Calculated properties

HISS run on Hf2Ru (space group P4/mmm), (110) surface, 4.5 Å film (remark: doubtful: it includes the strain energy of another functional's geometry) finished: specific surface energy = 2.11 J/m2
DFT-HSE06 run on Mg4Rh2PtAu (space group R-3m), (10-10) face, thickness t = 5.1 Å (remark: doubtful: it includes the strain energy of another functional's geometry) finished: specific surface energy = 1.69 J/m2
DFT-HSE06 run on Si5C3 (space group P3m1), (11-20) face, thickness t = 4.8 Å (remark: doubtful: it includes the strain energy of another functional's geometry) finished: specific surface energy = 1.62 J/m2
MACE-MPA-0 (machine-learned potential) run on LiCaBi (space group Pnma), (100) surface, 3.8 Å film finished: specific surface energy = 0.53 J/m2
DFT-r2SCAN run on Ti6In2N (space group Fm-3m), (111) face, thickness t = 19.1 Å finished: specific surface energy = 1.79 J/m2
WC run on Mg4Au2Sn (space group R-3m), (10-11) surface, 11.9 Å film (remark: doubtful: it includes the strain energy of another functional's geometry) finished: specific surface energy = 0.98 J/m2
DFT-PBEsol run on MgNb2Ir3 (space group P4/mmm), (110) face, thickness t = 4.1 Å finished: specific surface energy = 2.32 J/m2
MS0 run on ordered Mg0.2Cd0.2Zn0.6Te (space group Imm2), (100) face, thickness t = 4.4 Å (remark: doubtful: it includes the strain energy of another functional's geometry) finished: specific surface energy = 0.25 J/m2
MS-PBEl run on Sc3AsTe3 (space group P21/m), (010) face, thickness t = 9.9 Å (remark: doubtful: it includes the strain energy of another functional's geometry) finished: specific surface energy = 0.62 J/m2
DFT-HSE06 run on CoSe2 (space group Fd-3m), (001) face, thickness t = 9.6 Å (remark: doubtful: it includes the strain energy of another functional's geometry) finished: specific surface energy = 0.86 J/m2
DFT-PBEsol run on FrNa2SbS4 (space group I-42m), (100) face, thickness t = 3.7 Å finished: specific surface energy = 0.26 J/m2
MS-B86bl run on V3Mo2 (space group R-3m), (11-20) face, thickness t = 6.3 Å (remark: doubtful: it includes the strain energy of another functional's geometry) finished: specific surface energy = 2.95 J/m2
r²SCAN+D4 run on In5N2P3 (space group Cm), (010) face, thickness t = 3.9 Å (remark: doubtful: it includes the strain energy of another functional's geometry) finished: specific surface energy = 0.73 J/m2
r²SCAN+D3(BJ)-ATM run on ordered Sc0.5In0.25Al0.25N (space group P4/mmm), (110) face, thickness t = 4.4 Å finished: specific surface energy = 1.28 J/m2
SOGGA run on Pd4Ni5 (space group I4/mmm), (110) face, thickness t = 11.0 Å (remark: doubtful: it includes the strain energy of another functional's geometry) finished: specific surface energy = 2.05 J/m2
r²SCAN+D3(BJ)-ATM run on Hf6GaSb2 (space group P-62m), (10-10) surface, 6.5 Å film finished: specific surface energy = 1.90 J/m2
MACE-MPA-0 (machine-learned potential) run on Y3NiSn5 (space group P-62m), (10-10) face, thickness t = 6.6 Å finished: specific surface energy = 0.63 J/m2
r²SCAN+SOC run on Ti4TaAl5 (space group P4/mmm), (110) face, thickness t = 7.9 Å (remark: doubtful: it includes the strain energy of another functional's geometry) finished: specific surface energy = 1.88 J/m2
PBEsol+D3 run on SrTe2 (space group I4/mcm), (100) surface, 6.9 Å film (remark: doubtful: it includes the strain energy of another functional's geometry) finished: specific surface energy = 0.63 J/m2
DFT-PBEsol run on Mg2AgInS4 (space group Cm), (010) face, thickness t = 6.1 Å finished: specific surface energy = 0.53 J/m2
PET-OMAD-S (machine-learned potential) run on TiPt (space group Pnma), (001) face, thickness t = 5.4 Å finished: specific surface energy = 2.03 J/m2
r²SCAN+SOC run on TlInF3 (space group C2/m), (110) face, thickness t = 8.4 Å (remark: doubtful: it includes the strain energy of another functional's geometry) finished: specific surface energy = 0.24 J/m2
DFT-PBEsol run on HfNH (space group F-43m), (110) face, thickness t = 5.2 Å finished: specific surface energy = 1.73 J/m2
DFT-PBEsol run on VFe4AlSi2 (space group R-3m), (11-20) face, thickness t = 3.9 Å (remark: doubtful) finished: specific surface energy = 2.64 J/m2
DFT-PBEsol run on NbPt6Ni2 (space group C2/m), (100) face, thickness t = 22.0 Å finished: specific surface energy = 2.14 J/m2
r²SCAN+SOC run on Y4Ir2Pd (space group R-3m), (10-11) surface, 8.2 Å film (remark: doubtful: it includes the strain energy of another functional's geometry) finished: specific surface energy = 1.43 J/m2
DFT-r2SCAN run on Zr6C5 (space group C2/m), (110) face, thickness t = 4.7 Å finished: specific surface energy = 2.61 J/m2
r²SCAN+D3(BJ) run on HfPd3 (space group R-3m), (0001) surface, 18.3 Å film finished: specific surface energy = 2.11 J/m2
DFT-HSE06 run on ordered Sn0.5Ge3.5C (space group I-4m2), (100) face, thickness t = 7.4 Å (remark: doubtful: it includes the strain energy of another functional's geometry) finished: specific surface energy = 0.76 J/m2
DFT-r2SCAN run on Ta3WMo2 (space group Cmmm), (100) face, thickness t = 4.6 Å finished: specific surface energy = 2.84 J/m2
MACE-MPA-0 (machine-learned potential) run on AgCu4 (space group P4/mmm), (101) face, thickness t = 10.6 Å finished: specific surface energy = 1.23 J/m2
DFT-HSE06 run on Co3Ga2Al (space group P4/mmm), (110) face, thickness t = 6.0 Å (remark: doubtful: it includes the strain energy of another functional's geometry) finished: specific surface energy = 2.05 J/m2